Simulation summary

r2SCAN+rVV10 run on Rb2MgPaS4 (P2/m) finished: total magnetic moment per atom = 0.1 μB per atom
r²SCAN run on IrZnMg2O6 (R3, No. 146) finished: total magnetic moment per atom = 0.0 μB per atom
r²SCAN run on Cs2LiMnC6N6 (C2/m, No. 12) finished: total magnetic moment per atom = 0.1 μB per atom
r²SCAN run on Sr3Al (P4/mmm) finished: total magnetic moment per atom = 0.0 μB per atom
r²SCAN run on Ti2CrTl3S6 (C2/m, No. 12) finished: total magnetic moment per atom = 0.0 μB per atom
DFT-LDA run on Mo2FeRbO8 (P-3m1, No. 164) finished: total magnetic moment per atom = 0.1 μB per atom
r2SCAN+rVV10 run on Ba6P3Cl2 (C2/m, No. 12) finished: total magnetic moment per atom = 0.0 μB per atom
r²SCAN run on BaMg2IrGa (P4/mmm) finished: total magnetic moment per atom = 0.0 μB per atom